First-principles data

crystal & space group & theory & mixing enthalpy (reference states: Au and Pt, both in space group Fm$\bar{3}$m) [meV per atom] \\
\hline
intermetallic PtAu & P4/mmm, no. 123 & DFT-PBEsol & 78.43 \\